{"compound": "a-Al2O3 functionalized with OH at 7.2 groups/nm²", "system": "surface Al atom (bonded to 5 O, and to O of the adsorbate; 3.4 Å below the adsorbate-free surface's top heavy atom) beside reacted OH (turned into H2O (with H from the slab, on Al)), adsorbed at a surface density of 0.90 × 10¹⁴ per cm²", "method": "PBEsol ΔSCF on r2SCAN+rVV10 geometries", "remark": "its lab check passed, but had no case like this; one small patch, and a learned potential made the glass; the surface is metastable, as it has a lower form; other products may be lower", "Al 2p3/2 binding energy shift relative to the substrate peak [eV]": 0.00}
{"compound": "bare AlN(10-10)", "system": "surface Al atom (bonded to 3 N, and to C of the adsorbate; level with the adsorbate-free surface's top heavy atom) beside intact adsorbed hexafluorobutadiene, coverage 1.08 per nm²", "method": "r2SCAN ΔSCF on r2SCAN+rVV10 geometries", "remark": "its lab check passed, but had no case like this; at best metastable, as a reacted form is lower", "Al 2p3/2 binding energy shift relative to the substrate peak [eV]": 0.75, "Al 2p3/2 initial-state shift vs. the substrate line [eV]": 0.70, "relaxation contribution to the Al 2p3/2 chemical shift with respect to the substrate peak [eV]": 0.05}